First-principles data

- gold(III) phosphate (C2/c, no. 15): rVV10 (remark: doubtful: it relaxed to a cell whose proportions differ from the given one's by over 8%) calculated minimum direct band gap 1.791 eV
- SICl (P1, no. 1): r2SCAN+D3(BJ) calculated minimum direct band gap 1.660 eV
- Zr₃GeO₈ (P4̄3m, no. 215), on the lattice of Zr3SnO8: PBEsol calculated minimum direct band gap 3.904 eV
- CuAuRb₂Se₂ (C2/m, no. 12), +2% uniaxial strain along [001], other dimensions held: PBEsol calculated minimum direct band gap 1.414 eV